Simulation summary

[DD-PBE0 on HSE06 geometries] ordered Hf0.5Zr0.5O2 (space group Pc, no. 7), pair made of tungsten on the hafnium site and a hafnium vacancy defect (WHf–VHf), polar orthorhombic phase, Hf and Zr in alternate (001) planes, charge -1, spin 1/2, about C1 symmetry, nucleus: Zr with 7 O at 2.01 to 2.28 Å, 2.15 Å from the atom with the most spin (remark: this charge is never the stable one): C_Q(⁹¹Zr) = -17.7 MHz, net spin within the atom's Voronoi cell = -0.010 electrons
[binary-encounter-Bethe (BEB) theory on G0W0 levels//ωB97X-D3(BJ)] gaseous Te(CF3)Cl, name: chloro(trifluoromethyl)tellurium (remark: not checked against measurements): E(σ_max) for electron-impact ionization = 81 eV